DFT results

Task: estimate the revTPSS result for Ta₂Nb₃W (Cm) (remark: doubtful: it includes the strain energy of another functional's geometry).
Answer: ΔE_mix vs. C2/m Ta₅W and C2/m Nb₅W 6.981 meV per atom